DFT-HSE06 run on 2H-aluminum nitride, cobalt-on-aluminum substitution (Co_Al), charge -2, spin 1, about C1 symmetry, nucleus: N with 3 Al at 1.81 to 1.82 Å and 1 Co at 2.11 Å, 2.11 Å from the atom with the most spin finished: principal ¹⁴N hyperfine value (smallest in size) = 0.81 MHz, principal ¹⁴N hyperfine value (middle in size) = 1.34 MHz, principal ¹⁴N hyperfine value (largest in size) = 2.95 MHz, core-polarization part of the isotropic ¹⁴N hyperfine coupling = -0.03 MHz
DFT-HSE06 run on h-boron nitride, boron–silicon complex (B_N–Si_B), at the measured lattice, charge 0, spin 1/2, about Cs symmetry, nucleus: N with 2 B at 1.43 to 1.45 Å and 1 Si at 1.66 Å, 3.01 Å from the atom with the most spin, mean of 2 alike finished: principal ¹⁴N hyperfine value (smallest in size) = -0.24 MHz, principal ¹⁴N hyperfine value (middle in size) = -0.49 MHz, principal ¹⁴N hyperfine value (largest in size) = 1.92 MHz, core-polarization part of the isotropic ¹⁴N hyperfine coupling = -0.49 MHz
DFT-HSE06 run on alpha-gallium nitride, fluorine–lithium complex (F_N–Li_Ga), charge +1, spin 1/2, about Cs symmetry, nucleus: N with 4 Ga at 1.95 to 1.96 Å, 3.0 Å from the atom with the most spin, mean of 2 alike finished: principal ¹⁴N hyperfine value (smallest in size) = 1.16 MHz, principal ¹⁴N hyperfine value (middle in size) = 1.20 MHz, principal ¹⁴N hyperfine value (largest in size) = 8.90 MHz, core-polarization part of the isotropic ¹⁴N hyperfine coupling = -2.47 MHz